compound; system; method; remark; mean reaction energy per molecule [eV]; reaction energy of putting back the most weakly held molecule [eV]
clean Ru(0001); full inhibitor layer of benzenethiol (bound by PhSH → C6H5* + S* + ½ H2), in-plane cell area 1.57 nm², areal density of 1.9 molecules/nm²; r2SCAN+rVV10; "this method missed its lab check on layers' densities and losses; the first product reacted further; this form may be reached only by further steps"; -4.87; -4.58
a-HfO₂ (6.7 OH/nm²); full inhibitor layer of (tert-butyl)(dimethylamino)dimethylsilane (bound by SiMe2(tBu)(NMe2) + H* → SiC6H15* + C2H7N), in-plane cell area 1.19 nm², areal density of 1.7 molecules/nm²; rev-vdW-DF2//r2SCAN+rVV10; "r2SCAN+rVV10 missed its lab check on layers' densities and losses; one patch of a glass that a learned potential made; this layer may not form"; -1.00; -1.07
amorphous Al2O3 with 7.2 OH per nm²; full inhibitor layer of bis(dimethylamino)dimethylsilane (bound by SiMe2(NMe2)2 + H* → SiC4H12N* + C2H7N), 1.11 nm² cell, 1.8 molecules per nm²; HSE06-D3(BJ)//r2SCAN+rVV10; "r2SCAN+rVV10 missed its lab check on layers' densities and losses; one patch of a glass that a learned potential made; the full layer is bonded otherwise than a lone molecule; the slab has a lower form"; -1.39; -1.39
clean W(110); full inhibitor layer of 1-hexyne (bound by BuCCH → C6H9* + ½ H2), in-plane cell area 1.48 nm², areal density of 5.4 molecules/nm²; rev-vdW-DF2//r2SCAN+rVV10; "r2SCAN+rVV10 missed its lab check on layers' densities and losses; the full layer's count is a toss-up"; -3.57; -2.49